According to DD-PBE0 on HSE06 geometries, a complex of a substitutional Mn impurity at the Ga site and the F interstitial in alpha-GaN (charge +2, spin 1/2, about Cs symmetry, nucleus: N with 1 Mn at 1.56 Å and 1 Ga at 2.03 Å, 1.56 Å from the atom with the most spin) (remark: may be spin-contaminated) has a ¹⁴N isotropic hyperfine coupling constant of -18.2 MHz, a dipolar hyperfine coupling T of ¹⁴N (A∥ = A_iso + 2T) of -17.3 MHz, an e²Qq/h (¹⁴N) of 4.44 MHz and a net spin within the atom's Voronoi cell of -0.391 electrons. According to LDA on r²SCAN+rVV10 geometries, a shorted capacitor of polar (Pca21) Hf0.5Zr0.5O2 (111) between Ru(0001) electrodes (6 cation planes thick, ordered alloy, hcp Ru strained to fit the film, abrupt single-domain model, polarization counted from cubic fluorite, with In in place of all the outermost cations and 1/2 O removed for each outermost cation at its top interface, polarized away from the top interface) (remark: not checked against measurements) has a top-interface n-type SBH change from its stoichiometric value of 0.83 eV. At the HSE06 on r²SCAN geometries level, an O atom (bonded to 4 In; 2.93 Å from the defect) at an O vacancy holding two H (charge +2; as one H on metal and a hydroxyl; the missing O was bonded to 4 In; nearest metals In at 1.9 Å, In at 2.4 Å, In at 2.5 Å, In at 2.9 Å and Zn at 3.5 Å) in amorphous oxide of In and Zn in the atomic ratio 2:1 (remark: such values missed their lab check; a learned potential made the glass) shows a ¹⁷O quadrupole coupling C_Q (eQV_zz/h) of 2.67 MHz. According to r²SCAN on HSE06 geometries, a complex of a substitutional Sc impurity at the Hf site and the Cu interstitial in monoclinic HfO₂ (charge -1, spin 1/2, about C1 symmetry, nucleus: Sc with 7 O at 2.11 to 2.31 Å and 1 Cu at 2.58 Å, part of the defect, 2.58 Å from the atom with the most spin) (remark: not checked against measurements; this charge is never the stable one; the sign means little, as η is near 1) has a nuclear quadrupole coupling constant of ⁴⁵Sc of 10.7 MHz. At the G0W0@ωB97X-D3(BJ)//ωB97X-D3(BJ) level, gaseous iPr-amd (name: the neutral radical of the N,N'-diisopropylacetamidinato ligand) (remark: not checked against measurements) shows a vertical ionization energy from occupied level 7 (counted from the HOMO, degenerate levels as one) of 12.1 eV, a vertical ionization energy from occupied level 8 (counted from the HOMO, degenerate levels as one) of 12.4 eV, a vertical ionization energy from occupied level 9 (counted from the HOMO, degenerate levels as one) of 12.6 eV, a vertical ionization energy from occupied level 10 (counted from the HOMO, degenerate levels as one) of 13.0 eV, a vertical ionization energy from occupied level 11 (counted from the HOMO, degenerate levels as one) of 13.6 eV and a vertical ionization energy from occupied level 12 (counted from the HOMO, degenerate levels as one) of 14.0 eV. At the DFT-r2SCAN level, an isolated [21̄1̄0] nanowire with a diameter of 0.59 nm, made of TaSi₂ (tantalum silicide) (P6₂22) (periodic Ta₃Si₆ cell of 9 atoms, current parallel to the wire, at 300 K) (remark: not checked against measurements; partly reconstructed from the ideal cut; very sensitive to the Fermi level) shows a ballistic electrical conductance for a chemical potential shift of -0.2 eV of 2.67 G₀, a ballistic electrical conductance for a chemical potential shift of -0.1 eV of 1.72 G₀, a ballistic electrical conductance for a chemical potential shift of +0.1 eV of 1.00 G₀ and a ballistic electrical conductance for a chemical potential shift of +0.2 eV of 1.05 G₀. At the transition-state theory on PBEsol level, a single Rh adatom at an Sn-substituted A-type step of Rh(111), with every second edge atom replaced by Sn (remark: the same calculation in r2SCAN+rVV10 missed its lab check on barriers; the added element's arrangement is assumed; the prefactor is assumed, and may be tenfold off) shows a hop frequency per pathway on the terrace at 25 °C of 2e+10 s⁻¹, a hop frequency per pathway on the terrace at 100 °C of 5.9e+10 s⁻¹ and a hop frequency per pathway on the terrace at 250 °C of 2e+11 s⁻¹. According to DFT-PBEsol, the band of the bend of NH bonded to two Si (mixed with the rock of BH2 bonded to B and N; the 3rd highest in wavenumber of 3 such; one mode per cell) at the reacting site after the step N-H* + B2H6 → N-B2H5* + H2 on β-Si₃N₄(0001) with surface densities of 6.0 nm⁻² for NH₂ and 6.0 nm⁻² for NH (in-plane cell area of 1.5 nm²) (remark: such values missed their lab check in r2SCAN+rVV10; the product may have lower forms) has a vibrational frequency in the harmonic approximation of 792 cm-1. At the HSE06-D3(BJ)//r²SCAN+rVV10 level, the etch step (*Ge)GeHCl2 + H2O(g) → *GeH + GeHCl2(OH)(g) (H2O breaking the last Ge-Ge back bond) on (111)-oriented germanium in which every top surface atom carries one H atom (simulation cell of 1.25 nm²) (remark: r2SCAN+rVV10 missed its lab check on barriers) shows an activation energy Ea with respect to the adsorbed reactant state of 1.99 eV, a ΔE‡ measured from the separated reactants of 1.75 eV and a reverse activation barrier with respect to the adsorbed final state of 1.38 eV. At the rev-vdW-DF2 level, the reaction Al(CH3)3* → Al(CH3)2* + CH3* on Mo(110) precovered with 4.5 N(CH3)2 per nm² (1.12 nm² cell) (remark: this method missed its lab check on clean surfaces' barriers; the layer rearranges into a higher form than its reference, and a lower one may exist; the barrier may be far too high, as the top wasn't joined to the reactant; no saddle, as the path falls straight to the products) shows a barrier along the proposed path, relative to the adsorbed reactant of 1.21 eV and a top of the proposed energy profile, with the gas-phase reactant as the zero of energy of 0.76 eV. According to LC-ωPBE-D3(BJ)/SMD//B3LYP-D4, SiH₂F(SiH₃) + H₂O₂ → H₂O + SiHF(OH)(SiH₃) (in water) (pure water as a continuum only, non-dissociated solutes at 1 mol/L) (remark: checked against only a few measurements) has a G(products) − G(reactants) at 25 °C of -438.8 kJ mol⁻¹. At the r²SCAN+rVV10 level, an antiparallel bilayer of CdCl2 on HfSe2 sliding from AbC AcB to AbC BaC stacking (sites lettered from the bottom, anions in capitals, strained to a common lattice) (remark: not checked against measurements) shows a lattice const. of 3.769 Å, a biaxial strain Δa/a0 of the HfSe₂ sheet of 0.54 %, a biaxial strain Δa/a0 of the CdCl₂ sheet of -1.15 %, a change in the electrostatic potential jump, upper minus lower vacuum of -14.0 mV, an out-of-plane 2D switchable polarisation (magnitude of ΔPz/2) of 0.062 pC/m and an interlayer binding energy density in AbC AcB stacking of 13.84 meV/Å². According to HSE06 on r²SCAN geometries, an O atom (bonded to 2 In and 1 Ga; 3.02 Å from the defect) at an O vacancy (charge 0; the missing O was bonded to 2 In and 2 Zn; nearest metals In at 1.9 Å, In at 1.9 Å, Zn at 2.2 Å, Zn at 2.3 Å and Ga at 3.4 Å) in a-InGaZnO₄ (cooling rate 3 K/ps) (remark: such values missed their lab check; a learned potential made the glass) has a ¹⁷O quadrupole coupling C_Q (eQV_zz/h) of 5.34 MHz. At the r²SCAN+rVV10 level, one vanadium atom on an unsupported 1T-PtS₂ monolayer with two sulfur vacancies, one on each side, at the closest possible distance (remark: this method missed its lab check; may not be converged; the empty opening is metastable) shows an energy at the penetration transition state, referenced to the free atom of -4.41 eV and an energy of the penetration transition state referenced to bulk V of 0.50 eV. According to RPBE on r²SCAN+rVV10 geometries, monoclinic P21/c ZrO₂ (001) sandwiched between O-terminated RuO₂(100) electrodes under short-circuit conditions (8 cation planes thick, clamped to the polar phase's lattice, twofold axis a along the polar phase's long axis, rutile RuO2 strained to fit the film, abrupt single-domain model) (remark: not checked against measurements; an electrode reconstructed) has a magnitude of the out-of-plane electric field in the film of 0.0 MV/cm. At the rev-vdW-DF2 on r²SCAN+rVV10 geometries level, the reaction Hf-N + H2 → Hf-H + H-N of one molecule with one Hf-N bond in Hf₂Si₂O₅N₂ (amorphous) (single bond of length 2.05 Å chosen for a low saddle-point energy, nearest neighbours 4 O and 1 N for the attacked Hf, 1 Si and 2 Hf for the leaving N, angles to the bond at the latter 99° and 122°) (remark: not checked against measurements; a learned potential made the glass; the search is unsure in glasses with a metal) shows an energy of the pre-reaction complex relative to the gas-phase molecule and the bare glass of 0.51 eV. According to RPBE//rev-vdW-DF2, the reaction CH3CH2I* → C2H5* + I* on Ru(0001) precovered with 1.3 cod per nm² (1.59 nm² cell, cod: 1,5-cyclooctadiene) (remark: the clean surface's cell may differ in width; further bonds break past the saddle) has a coverage-induced shift of the transition-state energy from its clean-surface value, both relative to the gas phase of 0.28 eV. At the HSE06 on r²SCAN geometries level, an O atom (bonded to 3 Ga; 2.50 Å from the defect) at interstitial H (charge -1; as a hydroxyl; nearest metals Ga at 2.3 Å, Ga at 2.5 Å, Ga at 2.7 Å, Ga at 2.8 Å and Ga at 3.0 Å) in a-Ga₂O₃ (remark: such values missed their lab check; a learned potential made the glass; metals trap two of the electrons; includes a lasting rearrangement of the glass; the sign means little, as η is near 1) shows a ¹⁷O quadrupole coupling C_Q (eQV_zz/h) of -5.46 MHz. At the RPBE at r²SCAN's lattice level, a complex of a substitutional N impurity at the As site and a missing As atom in cubic GaAs (charge +1, C1 symmetry, local vibrational mode: the 2nd highest of 3) (remark: the cell may be too small) shows a harmonic mode frequency ω (64-site supercell, Brillouin zone sampled at one point) of 436 cm-1. At the r²SCAN+rVV10 level, the etch step *ZnF + *O + HF(g) + HF(g) → *ZnF-F + *O-H + HF(g), where F is shared with Zn and Zn (HF splitting its H-F bond over ZnF and O, with a second HF as the proton's relay) on fluorinated w-ZnO(0001) bearing 5.6 bridging F per nm² (site with four O–Zn bonds (1.95, 2.01, 2.04, 2.05 Å) on one O in the starting structure, 1.08 nm² per cell) (remark: the polar slab has an unscreened field) shows a new Zn-F bond length in the product of 2.11 Å and a new O-H bond length in the product of 0.97 Å. According to PBEsol on HSE06 geometries, a complex of a substitutional N impurity at the O site and a substitutional Zn impurity at the Al site in α-Al₂O₃ (R3̄c) (charge -1, spin 1/2, about C1 symmetry, nucleus: Al with 5 O at 1.89 to 1.95 Å and 1 N at 1.94 Å, 1.94 Å from the atom with the most spin) (remark: the isotropic part lacks core polarization) has an isotropic ²⁷Al HFCC of -17.1 MHz and a ²⁷Al dipolar hyperfine coupling b (A∥ = a_iso + 2b) of 0.93 MHz. According to B3LYP-D4/C-PCM, the second intermediate in the aqueous cleavage of the Si-N bond of Si(NHSiH3)(NH2)2-NHSiH3 (a cluster model of silicon nitride) by HF2⁻ with NH4⁺ (3 further explicit waters, etchant at 1 mol/L, its parts already together, associative path; at this point: adduct) has a d(Si–N) for the bond to the leaving group of 1.721 Å, a Si–F distance to the incoming group of 1.725 Å and an angle between the newly formed bond and the leaving-group bond of 91 degrees. At the rev-vdW-DF2 level, an N,N'-dimethylacetamidinate (Me-amd) overlayer on the Al-terminated Ni₂Al₃(101̄1) surface (1.21 nm² cell, Me-amd: N,N'-dimethylacetamidinate) (remark: not checked against measurements; a forced packing, past saturation) shows an E_f/adsorbate (mean) at 5.0 per nm², gas references CH₄, NH₃ and H₂ of 3.73 eV. According to HSE06 on r²SCAN+rVV10 geometries, Fe-doped rocksalt AlN with 16.7% of the cation sites substituted (stress-free, Al₄₀Fe₈N₄₈ SQS supercell, one configuration) (remark: not checked against measurements; an electronic state is unsure) has an E_VBM − E_VBM(wurtzite), aligned at the anions of 1.08 eV and a lowest unoccupied level relative to that of the wurtzite phase, aligned at the anions of -0.80 eV.